DFT results

SrScAgSSe2 in Cmcm / r2SCAN / cell parameter a 4.055 Å / lattice parameter b 13.47 Å / unit cell dimension c 10.16 Å / mass per unit volume 5.153 g/cm^3 / mean nearest-neighbor separation 2.646 Å